ordered Sc₀.₆In₀.₄N in Immm, #71, +3% biaxial strain in the (100) plane, other dimensions held by r2SCAN meta-GGA -> lowest zone-center optical phonon frequency (negative if imaginary) 97.54 cm-1
TaLuS₄ in P2/m, #10 by rVV10 -> lowest zone-center optical phonon frequency (negative if imaginary) -124.9 cm-1
Pb3Te4 in C2/m by MACE-MPA-0 (machine-learned potential) -> lowest zone-center optical phonon frequency (negative if imaginary) 20.38 cm-1
MoTiSi₂C₄ in P3m1, #156 by PET-OMat-S (machine-learned potential) -> lowest zone-center optical phonon frequency (negative if imaginary) 42.22 cm-1
Cu₂Gd₂S₅ in P4₂/m, #84 by DFT (PBEsol) -> lowest zone-center optical phonon frequency (negative if imaginary) 45.03 cm-1
Cr₆HfP₄ in P6̄m2, #187 by MACE-MPA-0 (machine-learned potential) -> lowest zone-center optical phonon frequency (negative if imaginary) 78.96 cm-1
W₂TaHfSi₄ in Pmmm, #47 by PET-OMat-S (machine-learned potential) -> lowest zone-center optical phonon frequency (negative if imaginary) -142.7 cm-1
ZrMoN2 in R-3m by MACE-MPA-0 (machine-learned potential) -> lowest zone-center optical phonon frequency (negative if imaginary) -128.4 cm-1
Ga₂Pt₂ScSr in P3̄m1, #164 by SevenNet-l3i5 (machine-learned potential) -> lowest zone-center optical phonon frequency (negative if imaginary) 48.71 cm-1
cobalt(III) oxide in Ia3̄, #206, on the lattice of Mn2O3 by SevenNet-0 (machine-learned potential) -> lowest zone-center optical phonon frequency (negative if imaginary) -112.2 cm-1
Sc4Ir2Tl in R-3m by PET-OMAD-S (machine-learned potential) -> lowest zone-center optical phonon frequency (negative if imaginary) 79.60 cm-1
acetonitrile in P2₁/c, #14, at 1.5 GPa by rVV10 -> lowest zone-center optical phonon frequency (negative if imaginary) 90.22 cm-1
C₆F₈O₄ in P1̄, #2, at 3 GPa by rVV10 -> lowest zone-center optical phonon frequency (negative if imaginary) 70.46 cm-1
Ni₃Mn₃Y₅Mg in Imm2, #44 by MACE-MPA-0 (machine-learned potential) -> lowest zone-center optical phonon frequency (negative if imaginary) 37.73 cm-1
Hf2Te3SeCl4 in Cm by SevenNet-l3i5+D3(BJ) (machine-learned potential) -> lowest zone-center optical phonon frequency (negative if imaginary) 41.25 cm-1
GeSb₂Se₂Te₂ in R3̄m, #166 by DFT-LDA -> lowest zone-center optical phonon frequency (negative if imaginary) -78.55 cm-1
Cu₃Pt₂Rh₂ in C2/m, #12 by DFT (PBEsol) -> lowest zone-center optical phonon frequency (negative if imaginary) 108.4 cm-1
carbon dioxide in Pbcn, #60, at 4.5 GPa by DFT-LDA -> lowest zone-center optical phonon frequency (negative if imaginary) -38.07 cm-1
PdZrCa₂O₆ in Fm3̄m, #225 by DFT (PBEsol) -> lowest zone-center optical phonon frequency (negative if imaginary) -218.8 cm-1, one-third of the trace of the high-frequency dielectric tensor 6.162, orientationally averaged refractive index in the long-wavelength limit 2.482, optical anisotropy Δn (ne − no) 0.000
Cd₇S₅SeTe in R3m, #160 by MACE-MPA-0 (machine-learned potential) -> lowest zone-center optical phonon frequency (negative if imaginary) 26.72 cm-1
InPd₅Zr in P4/mmm, #123 by SG4 -> lowest zone-center optical phonon frequency (negative if imaginary) 106.8 cm-1
YbMn2Ga2 in I4/mmm by MACE-MPA-0 (machine-learned potential) (remark: not the ground state) -> lowest zone-center optical phonon frequency (negative if imaginary) 64.37 cm-1
V4Au in Fmmm by PET-OMat-S (machine-learned potential) -> lowest zone-center optical phonon frequency (negative if imaginary) 21.67 cm-1
Al₂MgGeN₄ in I4̄2m, #121 by PET-MAD-S 1.6 (machine-learned potential) -> lowest zone-center optical phonon frequency (negative if imaginary) 292.2 cm-1
NiCuCs₂Cl₆ in P3̄m1, #164 by PET-OMat-S (machine-learned potential) -> lowest zone-center optical phonon frequency (negative if imaginary) -140.3 cm-1
AuZnSb in P6₃mc, #186 by DFT (PBEsol) -> lowest zone-center optical phonon frequency (negative if imaginary) 11.45 cm-1
C₂H₃P in Cmc2₁, #36, at 1.5 GPa by rVV10 -> lowest zone-center optical phonon frequency (negative if imaginary) 91.42 cm-1
C₅H₅Br₅ in P2₁/c, #14, at 2 GPa by r2SCAN+D3(BJ) -> lowest zone-center optical phonon frequency (negative if imaginary) 34.25 cm-1
Hg7S6Te in R-3m by PET-MAD-S 1.6 (machine-learned potential) -> lowest zone-center optical phonon frequency (negative if imaginary) -141.1 cm-1
Hf4AuGeC2 in P-6m2 by DFT (PBEsol) -> lowest zone-center optical phonon frequency (negative if imaginary) 46.42 cm-1
calcium plumbate in I4/mmm, #139 by SevenNet-l3i5 (machine-learned potential) -> lowest zone-center optical phonon frequency (negative if imaginary) -133.3 cm-1
RhCo2Ir9 in P4/mmm by MACE-MPA-0 (machine-learned potential) -> lowest zone-center optical phonon frequency (negative if imaginary) 81.64 cm-1